{"compound": "cubic Y2O3", "space_group": "Ia-3", "system": "Ni on Y's site, charge -2, spin 1/2, on the Y site with 6 O at a mean 2.28 Å, about C1 symmetry, nucleus: Y with 6 O at 2.21 to 2.35 Å, 3.21 Å from the atom with the most spin", "method": "DD-PBE0 on HSE06 geometries", "remark": "hardly checked against measurements for such a metal; the isotropic part lacks core polarization", "⁸⁹Y isotropic hyperfine coupling constant [MHz]": 2.73, "axial component b of the ⁸⁹Y hyperfine tensor (where A∥ = a + 2b) [MHz]": 0.34}